First-principles data

AsCu4KS4 (P21, #4), using the r²SCAN-relaxed structure
functional: G0W0@r2SCAN, plus r2SCAN's shift by spin-orbit coupling
theoretical electronic band gap: 2.21 eV